SOGGA gives SrCaZn2Cl8 (I-4) a formation energy from the elements of -1.78 eV/atom.
DFT (PBEsol) predicts that Ba2S3 (P-1) has an average volume per atom of 28.7 A^3/atom.
BEEF-vdW gives HfInSeS (R3m) a DOS near EF (about ±0.2 eV) of 0.475 states/eV per atom and a mean Fermi velocity ⟨vF⟩ of 4.928 10⁵ m/s.
PET-MAD-S 1.6 (machine-learned potential) gives Sr4PBiO (I4mm) a bulk modulus of 41 GPa.
DFT (PBEsol) predicts that La2CoCuC (P4/mmm) has a formation energy from the elements of -0.17 eV/atom.
DFT (PBEsol) predicts that CrW3Si8 (C222) has a theoretical band gap of 0.00 eV.
DFT-LDA predicts that Ti5Mo3 (Im-3m) has an average volume per atom of 15.1 A^3/atom.
evGW0@r²SCAN gives Cu2CdSiS2Se2 (Fmm2) (at 0.5 GPa) a theoretical band gap of 1.44 eV.
r2SCAN meta-GGA predicts that Mg2CoSn (P63/mmc) (+2% uniaxial strain along [11-20]) has an a-axis lattice constant of 4.388 Å, a lattice parameter c of 8.624 Å, a D_calc of 5.155 g/cm3, an average nearest-neighbor distance of 2.672 Å, a minimum distance from Co to its nearest neighbors of 2.531 Å and a distance from Co to its farthest first-shell neighbor of 2.988 Å.
SevenNet-0 (machine-learned potential) predicts that ScPdIn (Cmcm) has a wavenumber of the lowest-lying optical phonon at the Brillouin zone centre (negative if imaginary) of -40.40 cm-1.
MACE-MPA-0 (machine-learned potential) gives TaAu (P4/nmm) an average volume per atom of 17.6 A^3/atom.
r2SCAN meta-GGA predicts that ordered ZnS0.5Te0.5 (P3m1) has an a-axis lattice constant of 4.066 Å, a lattice parameter c of 6.686 Å, a D_calc of 5.038 g/cm3, an average nearest-neighbor distance of 2.417 Å, a minimum distance from S to its nearest neighbors of 2.328 Å and a distance from S to its farthest first-shell neighbor of 2.438 Å.